gas-phase reaction HfCp2Cl2 + H2O → HfCpCl2(OH) + CpH / ωB97M(2)//PBE0-D3(BJ) (remark: not checked against measurements; the barrier from the reactants' complex may be much higher) / one-step activation enthalpy at 298 K relative to the separated reactants: 93.7 kJ mol⁻¹
amorphous oxide with a metal composition of In:Ga:Zn = 4:1:1, O atom (bonded to 3 In; 3.25 Å from the defect) at an O vacancy holding one H (charge -1; as H on metal; the missing O was bonded to 1 In and 2 Ga; nearest metals Zn at 1.7 Å, In at 1.8 Å, In at 2.3 Å, In at 2.4 Å and Ga at 3.5 Å) / DFT-r2SCAN (remark: not checked against measurements; a learned potential made the glass; metals trap two of the electrons, and in HSE06 such forms are almost never as stable as charge +1; without the cell's charged background, about 0.2 eV higher per unit of positive charge; with the core hole its sign may differ) / initial-state O 1s core-level binding energy shift relative to the O average in the defect-free film: 0.01 eV / initial-state ΔBE(O 1s) vs. the same atom without the defect: -0.14 eV
electron-induced loss of a singly charged oxygen cation from gas-phase WO2(OH)2 leaving neutral WO(OH)2 and 2 free electrons / ωB97M-V//ωB97X-D3(BJ) (remark: not checked against measurements) / minimum energy thermochemically required for the reaction at 0 K: 20.61 eV
Σ5 (210)[001] symmetric tilt grain boundary in fcc Ir / DFT-r2SCAN / radius of the largest empty sphere, measured to the nearest atom center: 2.25 Å
Mn substituting for Sc at the Σ5 (210)[001] symmetric tilt grain boundary in L12 Al3Sc, 0.89 solute atoms per nm² / DFT-r2SCAN (remark: not checked against measurements) / E_seg at the most stable site vs. the same site type in bulk Al3Sc (negative if bound): -0.33 eV
Cu at the Al(111)/TiN(111) coincidence interface with Ti-terminated TiN, areal solute density 1/0.90 nm⁻², commensurate 13:12 surface cells, θ = 16.1°, ε(TiN) = -1.7%, -1.7% / DFT-PBEsol (remark: the same calculation in r2SCAN missed its lab check; an idealized interface, with no sites tried inside the TiN; the fracture surfaces are metastable; a lower, rearranged form isn't counted; the conductor would break within itself first) / change in Griffith work of interfacial separation per solute atom (Rice-Wang, negative if embrittling), solute on the TiN fracture surface: 0.49 eV
gaseous nitrous oxide (N2O), N atom (bonded to N and O), free molecule / r²SCAN on r²SCAN+rVV10 geometries / ground-state partial charge on N from Bader analysis: -0.03 e / Bader charge on core-ionised N, counting the hole's positive charge: -0.32 e
trifluoroacetylacetone (enol) adsorbed on Si0.5Ge0.5(100)-(2×1), with one H on each dimer atom, undissociated, 0.82 molecules/nm² / r²SCAN+rVV10 (remark: one random arrangement of the alloy; at best metastable, as a reacted form is lower in r2SCAN+rVV10) / shortest adsorbate-surface H(ads)···Ge(surf) contact (non-bonded): 3.04 Å
initially bare NiAl(110), after adsorbing 13.0 Br per nm², 0.92 nm² cell / rev-vdW-DF2//r²SCAN+rVV10 (remark: a rebuilt layer, which a real surface needn't reach; r2SCAN+rVV10 missed its lab check on level shifts) / electron work function: 6.09 eV / change in work function from the unmodified surface: 1.20 eV
free pair of neutral tantalum and iridium atoms, lowest state found, V(r)/(Z_1Z_2e²/4πε_0r) / scalar-relativistic r²SCAN (remark: not checked against measurements) / φ(r = 1 Å): 0.00342
ZrO2 (polar orthorhombic Pca2₁) doped with Mg on 3.12% of the cation sublattice and charge-balanced by vacancies on 1.56% of O sites, (111) film with εxx = εyy = +2% in the film plane, one Zr31MgO63 SQS supercell, homogeneous reversal, former spacer layers carrying the polarization afterwards and former polar layers acting as spacers / DFT (LDA) (remark: not checked against measurements) / polarisation switching barrier: 29.0 meV per formula unit / energy of the switched state relative to the initial state, with the dopant sites unchanged: 15.5 meV per formula unit / spontaneous polarisation along c, taken as half the switched charge: 46.8 μC/cm2
Ta (Im-3m), Mg_Ta at the 1/2⟨111⟩ edge dislocation, slip vector 1/2⟨111⟩ on (110), line sense along ⟨112⟩, one defect per 8.0 Å of dislocation length / DFT-PBEsol / nearest-neighbor distance of Mg in the bulk: 2.9 Å / q_Löwdin(Mg), bulk: 1.20 e
CH3N(C)CH2C adsorbed on Ni(111) / r²SCAN+rVV10//rev-vdW-DF2 (remark: the same calculation in rev-vdW-DF2 missed its lab check) / ΔE_form with CH4, NH3 and H2 gases as the energy reference: 5.00 eV
amorphous Al2O3 surface bearing 7.2 OH groups per nm², reaction O-H* + MoCl5 → O-MoCl4* + HCl at a full inhibitor layer of pyrrole (bound by pyrrole + OH* → C4H4N* + H2O; 2.7 per nm²), 1.11 nm² supercell, gas pressure 10 Pa / transition-state theory on r²SCAN+rVV10 (remark: not checked against measurements; from a constrained structure, not a true saddle; one patch of a glass that a learned potential made; the separated products may be too high; the slab has a lower form; the true top may be higher; with estimated vibrations) / lg(r_net / s⁻¹) per site, competing pathways excluded, T = 250 °C: 4.1 / lg(r_net / s⁻¹) per site, competing pathways excluded, T = 400 °C: 3.9 / lg(r_net / s⁻¹) per site, competing pathways excluded, T = 550 °C: 3.2
(Sc, F) co-substituted perovskite SrTiO3 (1 Sc on Ti sites and 1 F on O sites per 4 formula units), lowest-energy config. found, stress = 0, SG P1, pseudocubic a ≤ b ≤ c / r²SCAN+rVV10 (remark: not checked against measurements; functionals disagree on how polar it is; the cell is polar, so this may be a frozen ferroelectric's response; omits the quantum motion that keeps real SrTiO3 non-polar; includes local shifts around the defects) / ionic polarization calculated from formal charges: 4.6 μC/cm2
amorphous oxide with a metal composition of In:Ga:Zn = 1:1:2, O atom (bonded to 2 Ga and 1 Zn; 3.08 Å from the defect) at interstitial H (charge +1; as a hydroxyl; nearest metals Zn at 2.2 Å, Zn at 2.5 Å, In at 2.6 Å, In at 2.8 Å and In at 2.8 Å) / HSE06 on r²SCAN geometries (remark: such values missed their lab check; a learned potential made the glass) / oxygen-17 quadrupolar coupling C_Q: 5.72 MHz